amorphous SiO2 with 4.1 OH/nm², bis(cyclopentadienyl)dihydridomolybdenum adsorbed on a full inhibitor layer of (dimethylamino)trimethylsilane (bound by SiMe3(NMe2) + H* → SiC3H9* + C2H7N; 2.8 per nm²), simulation cell cross-section 1.45 nm² | transition-state theory on HSE06-D3(BJ)//r²SCAN+rVV10 (remark: not checked against measurements; one patch of a glass that a learned potential made; the slab has a lower form; with estimated vibrations) | Arrhenius E_des for intact molecular desorption at 250 °C: 0.53 eV | log10[k_des,mol (s⁻¹)] at 150 °C: 10.7 | log10[k_des,mol (s⁻¹)] at 250 °C: 11.9 | log10[k_des,mol (s⁻¹)] at 350 °C: 12.7